{"compound": "InAl3Ga3P4Sb3", "space_group": "Cm", "system": "+1.5% biaxial strain in the (001) plane", "method": "HSE06", "lowest optical phonon at the zone centre (negative if imaginary) [cm⁻¹]": 45.27}